First-principles data

Within PET-MAD-S 1.6 (machine-learned potential), zinkosite (ZnSO4) ((100)-plane biaxial strain: -1%) is found to have a ΔE vs. the undeformed cell of 0.806 meV/atom and a mean biaxial stress (tension positive) of -1.117 GPa.
Within HSE06@PBE, Sn3S2Se4 (space group P-3m1) is found to have a computed smallest direct gap of 1.614 eV.
BaSe3 (space group P-421m) (uniaxial strain ∥ [100]: +1.5%) was studied in DFT (PBEsol) (remark: doubtful), where its ⟨ε_∞⟩ equals 9.496 and its orientationally averaged refractive index in the long-wavelength limit equals 3.082.
Within DFT (PBE), dhcp La (space group P63/mmc) (started as P63/mmc) is found to have an electronic density of states near the Fermi level (within about 0.2 eV) of 1.675 states/eV per atom.
Within DFT-LDA, In2GaSb3 (space group P3m1) (remark: doubtful) is found to have an electronic density of states near the Fermi level (within about 0.2 eV) of 0.028 states/eV per atom.
Within MACE-MPA-0 (machine-learned potential), LiBiSe2 (space group R3m) (remark: doubtful: it relaxed to a cell whose proportions differ from the given one's by over 8%) is found to have a formation energy per atom of -0.60 eV/atom.
Within DFT (PBEsol), Ti4CN3 (space group Pm-3m) (uniaxial strain ∥ [110]: +0.5%) is found to have a mean atomic volume of 9.5 Å^3/atom.
CsBiO3 (space group Pm-3m) was studied in PET-OMat-S (machine-learned potential), where its mean atomic volume equals 17.3 Å^3/atom.